DFT results

[HSE06//r2SCAN+rVV10] silanol-terminated alpha-cristobalite SiO₂ (101) surface (4.9 single OH/nm²) after a HF uptake of 2.5 molecules/nm², removal of one surface atom as H2O(g), 1.63 nm² surface cell (remark: not checked against measurements; an upper bound): removal energy (at the easiest site found, with any ligands taken from the surface) = 0.67 eV
[r2SCAN] amorphous ternary oxide containing indium and zinc in a mole ratio of 1 to 2, O atom (bonded to 3 In and 1 Zn; 2.72 Å from the defect) at interstitial H (charge +1; as a hydroxyl; nearest metals Zn at 2.3 Å, Zn at 2.4 Å, In at 2.4 Å, Zn at 2.4 Å and In at 2.8 Å) (remark: such values missed their lab check; a learned potential made the glass): quadrupole coupling C_Q of ¹⁷O = -2.35 MHz, field-gradient asymmetry η = 0.61